Formula; Space group; Case; Theory; Work function [eV]
FeNi2Pd3; Cmmm; (131) surface plane; DFT (r2SCAN); 4.8
SrRu2O4; P21/m; (10-1) surface plane; DFT (r2SCAN); 3.8
L10 PtZn; -; (001) surface plane; DFT (r2SCAN); 4.1
Hf2Sn; C2/m; (111) surface plane; DFT (r2SCAN); 3.9